GGA-PBEsol predicts that the (100) surface of Ni3Ge (I4/mmm) (9.0 Å film) has a density of states N(E) averaged over approximately E_F ± 0.2 eV of 0.956 states/eV per atom.

DD-RSH-CAM gives Cd3ZnSe4 (P-43m) a theoretical largest energy gap near the Fermi level of 1.788 eV and a theoretical E_gap (HOMO-LUMO) of 1.788 eV.